Compound & Space group & System & Functional & Remark & ΔH$_f$ [eV/atom] \\
\hline
NbNi$_2$Fe & P4/mmm & - & SevenNet-0 (machine-learned potential) & - & -0.07 \\
Al$_2$Sn$_2$O$_7$ & C2/c & - & PBEsol+D3 & doubtful: it includes the strain energy of another functional's geometry & -2.14 \\
Hf$_3$NbO$_8$ & P$\bar{4}$m2 & - & r2SCAN meta-GGA & - & -3.55 \\
C$_7$H$_6$IN$_3$O$_4$S$_2$ & P1 & - & SevenNet-l3i5+D3(BJ) (machine-learned potential) & - & -0.33 \\
Sn$_5$Ge$_6$C & P3m1 & - & MS-PBEl & - & 0.37 \\
CaO$_4$ & C2/c & - & OFR2 & doubtful: it includes the strain energy of another functional's geometry & -1.10 \\
Ba$_4$YSbS$_8$ & Cmmm & - & MACE-MPA-0 (machine-learned potential) & - & -1.58 \\
CaPt$_3$B & P4mm & - & PET-OMat-S (machine-learned potential) & - & -0.71 \\
Cd$_5$HgSe$_3$Te$_3$ & P3m1 & - & HSE06 hybrid DFT & doubtful: it includes the strain energy of another functional's geometry & -0.58 \\
Rb2Se5 & C2/m & - & WC & - & -0.69 \\
ZrHfSnSe6 & P3m1 & - & MACE-MPA-0 (machine-learned potential) & doubtful: it includes the strain energy of another functional's geometry & -1.00 \\
Al$_4$NP$_2$Sb & Amm2 & - & r2SCAN meta-GGA & - & -0.46 \\
FeNi$_3$Pt$_4$ & I4/mmm & - & SevenNet-l3i5 (machine-learned potential) & - & -0.17 \\
CrWMo$_2$C$_2$N$_2$ & P$\bar{3}$m1 & - & MACE-MPA-0 (machine-learned potential) & - & -0.17 \\
FeRh$_2$Zn & P4/mmm & - & r2SCAN+rVV10 & - & -0.38 \\
HfRuNi$_4$ & F$\bar{4}$3m & - & DFT (PBEsol) & - & -0.27 \\
In$_2$GaSb$_3$ & C2/m & ordered, space group C2/m & BEEF-vdW & doubtful: it includes the strain energy of another functional's geometry & 0.07 \\
Cs$_2$CaSnO$_4$ & P$\bar{1}$ & ordered, space group P$\bar{1}$ & vdW-DF & doubtful: it includes the strain energy of another functional's geometry & -2.01 \\
PtNi$_2$CuGa$_4$ & P4mm & - & vdW-DF-cx & doubtful: it includes the strain energy of another functional's geometry & -0.26 \\
YLuBi$_2$ & P4/mmm & - & DFT (PBEsol) & - & -0.86 \\
Mn$_3$Bi & Cmcm & - & MACE-MPA-0 (machine-learned potential) & - & 0.20 \\
NaBrF$_6$ & R$\bar{3}$m & - & DFT (PBEsol) & - & -1.46 \\
Mo$_4$SeTe$_7$ & P3m1 & - & rev-vdW-DF2 & - & -0.27 \\
PdPtSe$_4$ & Pca2$_1$ & - & r2SCAN meta-GGA & - & -0.24 \\